First-principles data

r2SCAN+rVV10 predicts that a free-standing (011) slab of monoclinic (P21/c) Hf0.5Zr0.5O2 with 8 cation layers (alternating planes of hafnium and zirconium, uptake of 3 HCl per 38 Å² cell on each face) (remark: not checked against measurements; some molecules are loosely bound and turn easily; sensitive to the arrangement of H) has an interplanar spacing of cation planes 7 and 8, indexed from the surface with the higher vacuum energy level of 1.628 angstrom.